First-principles data

crystal  space group  case  functional  remark  magnetic moment per atom [μB per atom]  lab value
MnRh₂WO₈  No. 65  (100)-plane biaxial strain: -3.6%, cell clamped out of plane  HSE06 hybrid DFT  -  0.25  -
SrSn₂NiF₈  No. 10  lattice parameters set to SrCo₂NiF₈ values  SOGGA  -  0.17  -
NpAsTe  No. 129  uniaxial strain ∥ [001]: +2%  r2SCAN meta-GGA  -  1.19  -
Ti₈Fe₆CoIr  No. 139  -  DFT (PBEsol)  -  0.09  -
CrFe₅Al₂  No. 139  uniaxial strain ∥ [001]: -1.2%  DFT-LDA  -  0.45  -
NbNi₄  No. 166  -  DFT-LDA  -  0.33  -
Co₂NiPd  No. 11  -  HSE06 hybrid DFT  -  1.34  -
Ni₃Co  No. 194  ε_biax = +2.4% in the (0001) plane  r2SCAN meta-GGA  -  1.06  unstrained Ni3Co (Fm-3m): saturation moment per atom 0.9 μB (extrapolated to 0 K and infinite field, magnetic induction)
PuIn₂  No. 227  -  DFT-LDA  -  1.94  -
CaV₂S₄  No. 62  -  DFT (PBEsol)  -  0.57  -
Sc₄RuCo  No. 123  (001)-plane biaxial strain: +1.5%, cell clamped out of plane  DFT (PBEsol)  -  0.10  -
MoCo₂Al  No. 225  AFM ↑↓↑↓  DFT-LDA  -  0.00  -
RuPtCuAl  No. 216  -  HSE06 hybrid DFT  doubtful  0.49  -
Mn₂Ir₃Ge  No. 164  at 6 GPa  MS-PBEl  -  1.50  -
TiCrP₈  No. 5  -  vdW-DF2  -  0.04  -
FeCo2PtN  P4/mmm  -  DFT-LDA  -  1.11  -
ordered Mg₁.₅Zn₀.₅VO₄  No. 166  +2.4% uniaxial deformation along [0001], cell otherwise fixed  r2SCAN meta-GGA  -  0.14  -
2H-CuCrO₂  -  ε_biax = +1.5% in the (0001) plane  HSE06 hybrid DFT  -  0.75  -
RhNi₂Sn  No. 123  -  DFT (PBEsol)  -  0.11  -
MnFe₃Ga₄  No. 123  -  AM05  -  0.47  -
H₂MnO₂  No. 12  ε_biax = -1% in the (001) plane  rev-vdW-DF2  -  0.00  -
CoAl₂SO₈  No. 65  -  r2SCAN-L  -  0.08  -
Fe₇GaN₂  No. 123  -  DFT (PBEsol)  -  1.04  -
Heusler MnCo₂Si  -  (001)-plane biaxial strain: +2.4%, cell clamped out of plane  r2SCAN meta-GGA  -  1.25  unstrained MnCo2Si (full-Heusler, Fm-3m): saturation moment per atom 1.27 μB (bulk)